Formula, Space group, System, Functional, Remark, Surface energy per unit area [J m-2]
(110)-oriented Hf₂ZrC₃ surface, #139, 9.3 Å thick layer, rMS-RPBEl, doubtful: it includes the strain energy of another functional's geometry, 1.67
(100)-oriented Fr₂MoOCl₅ surface, #107, 14.5 Å thick layer, BEEF-vdW, doubtful: it includes the strain energy of another functional's geometry, 0.16
(100)-oriented ordered BaSe₀.₅Te₀.₅ surface, #59, 11.9 Å thick layer, hybrid DFT (HSE06), -, 0.59
IrCo2Ni, P-6m2, "(11-20) surface, 6.5 Å film", PET-OMat-S (machine-learned potential), -, 2.48
(100)-oriented PtAl₃ surface, #62, 13.7 Å thick layer, MACE-MPA-0 (machine-learned potential), -, 1.44
(100)-oriented Ca₂Ir₂Ni surface, #71, 4.3 Å thick layer, DFT (LDA), -, 1.90
(112̄0)-oriented NbTi₂SiC₄ surface, #156, 8.1 Å thick layer, r2SCAN+SOC, doubtful: it includes the strain energy of another functional's geometry, 1.96
(110)-oriented L21 TiMn₂Ge surface, -, 8.2 Å thick layer, DFT (r2SCAN), doubtful: it includes the strain energy of another functional's geometry, 1.46
(010)-oriented SnSeTe surface, #62, 4.0 Å thick layer, MS-B86bl, doubtful: it includes the strain energy of another functional's geometry, 0.16
V7W2Mo2, C2/m, "(001) surface, 11.4 Å film", PET-OMat-S (machine-learned potential), -, 2.86
(001)-oriented Ti₂Nb₂C₃ surface, #12, 15.8 Å thick layer, DFT (PBEsol), -, 2.71
(110)-oriented MgFeRhPt surface, #216, 8.6 Å thick layer, hybrid DFT (HSE06), doubtful: it includes the strain energy of another functional's geometry, 1.70
(110)-oriented Sc₅PtNi₄ surface, #123, 8.9 Å thick layer, DFT (r2SCAN), -, 1.39
V2Sn, I4/mmm, "(101) surface, 6.1 Å film", DFT (r2SCAN), -, 1.98
(001)-oriented lanthanum vanadate surface, #88, 5.9 Å thick layer, WC, doubtful: it includes the strain energy of another functional's geometry, 0.70
(112̄0)-oriented CdZn₄S₂Te₃ surface, #160, 4.2 Å thick layer, DFT (r2SCAN), -, 0.25
Mg3Zr4, P63/m, "(0001) surface, 12.4 Å film", rev-vdW-DF2, doubtful: it includes the strain energy of another functional's geometry, 1.36
(101)-oriented Nb₂Si surface, #140, 9.8 Å thick layer, DFT (LDA), doubtful: it includes the strain energy of another functional's geometry, 2.71
Pd2PtGe2, Cmc21, "(100) surface, 3.8 Å film", hybrid DFT (HSE06), doubtful: it includes the strain energy of another functional's geometry, 1.26
(001)-oriented ScIrGa₂ surface, #11, 9.6 Å thick layer, BEEF-vdW, doubtful: it includes the strain energy of another functional's geometry, 1.19
(110)-oriented ZnInSn surface, #216, 18.6 Å thick layer, HISS, doubtful: it includes the strain energy of another functional's geometry, 0.48
(001)-oriented Mg₅Pt₆In surface, #71, 12.5 Å thick layer, optPBE-vdW, -, 1.54
(100)-oriented SrPd₂Sb₂ surface, #129, 13.9 Å thick layer, HSEsol, doubtful: it includes the strain energy of another functional's geometry, 0.82
HfO2, P42/nmc, "(100) surface, 3.6 Å film", PET-OMat-S+D3(BJ) (machine-learned potential), "doubtful: the cells may differ in a second way, such as a distortion that only some of them made, so their differences needn't come from the stated change", 1.22